Simulation summary

r2SCAN meta-GGA predicts that monoclinic KNaLiTlF$_6$ (space group P2$_1$) has a bulk modulus of 42 GPa.
the study of adsorption in HSE06 (starting from r²SCAN's structures) gives cubic YZr$_3$N$_4$ (1 0 0) (space group Pm$\bar{3}$m) an adsorption energy of H by HSE06 of -0.55 eV, an adsorption energy of OH by HSE06 of -1.73 eV and an adsorption energy of H less that of OH by HSE06 of 1.18 eV.
r2SCAN meta-GGA predicts that CaCoSi2 (space group Pbcm) has a shear modulus of 67 GPa and a Young's modulus of 166 GPa.
r²SCAN+U+rVV10 predicts that La10Cu7O22 (space group Cmmm) has a shear modulus of 66 GPa and a Young's modulus of 171 GPa.
r2SCAN meta-GGA predicts that Ni13Al2Te5 (space group I4/m) (remark: the magnetic order is undecided) has a magnetic moment of 0.0 μB per atom.
r²SCAN+rVV10 predicts that monoclinic Tl$_3$PmCl$_6$ (0 1 1) (space group P2$_1$/c) has a surface energy of 0.2 J/m².
r2SCAN meta-GGA predicts that tetragonal TiO$_2$ (space group I4/mmm) has a magnetic moment of 0.0 μB per atom.
r2SCAN meta-GGA predicts that a neutral O vacancy in Ni8Ti7TaO24 (space group R3) (O-rich) has a formation energy of 5.3 eV.
r²SCAN+rVV10 predicts that the (001) surface of Cs4Ag2VAsTe8 (space group P-1) has a surface energy of 0.2 J/m².
r2SCAN meta-GGA gives rhombohedral Pt$_8$PTe$_7$ (space group R3m) a magnetic moment of 0.0 μB per atom.
r2SCAN meta-GGA predicts that orthorhombic LuHf$_2$Pt$_3$Sn$_2$Bi (space group Imm2) has a density of 12.99 g/cm³ and a cohesive energy of 5.83 eV/atom.
HSEsol gives triclinic Ag$_4$PbMg$_7$Ga$_4$Se$_{16}$ (space group P1) a volume of 25 Å³ per atom.
r2SCAN meta-GGA predicts that orthorhombic NbRuSi$_2$ (space group Pnma) has an energy of the cheapest swap of two unlike atoms of 2.34 eV.
HSEsol gives triclinic SnMoO$_4$F$_2$ (space group P$\bar{1}$) a formation energy of -2.1 eV per atom.
r2SCAN meta-GGA gives orthorhombic Tl$_2$Si$_2$Se$_5$ (space group Cmcm) a formation energy of -0.6 eV per atom.
r2SCAN meta-GGA gives Sc2AlN (space group P63/mmc) a density of 3.37 g/cm³, a cohesive energy of 5.35 eV/atom and a states at Fermi level of 0.541 per eV per atom.